Computed values

compound & method & remark & Γ_hop per path in the easiest direction at 25 °C [s⁻¹] & Γ_hop per path in the easiest direction at 100 °C [s⁻¹] & Γ_hop per path in the easiest direction at 250 °C [s⁻¹] & Γ_hop per path in the easiest direction at 400 °C [s⁻¹] \\
\hline
isolated Ta adatom on Cu(100) under 1.5% biaxial tensile strain & transition-state theory on RPBE with r2SCAN+rVV10's prefactor & not checked against measurements; functionals disagree on its spin & 4.0 & 910 & 450000 & 1.4e+07 \\
a single Cr adatom on monolayer MoTe2 & transition-state theory on rev-vdW-DF2 with r2SCAN+rVV10's prefactor & the same calculation in r2SCAN+rVV10 missed its lab check on barriers; a closer site of lower spin may have been missed & 1.2e+09 & 6.4e+09 & 4.2e+10 & 1.2e+11 \\
a single Zn adatom on Pd(100) & transition-state theory on r2SCAN+rVV10 with PBEsol's prefactor & this method missed its lab check on barriers; the slab's magnetism may be an artefact & 0.38 & 160 & 160000 & 7.2e+06 \\
a single Al adatom on Ta(110) under 1.5% of biaxial compression & transition-state theory on r2SCAN+rVV10 & not checked against measurements & 3e+07 & 3.3e+08 & 5.2e+09 & 2.4e+10 \\